Computed values

* TiAg$_2$Cl$_6$ in R$\bar{3}$: HSE06+D3(BJ) computed bandgap energy 2.81 eV
* LaYO3 in P-6m2, +0.8% biaxial strain in the (0001) plane: HSE06 V/N 20.7 Å3/atom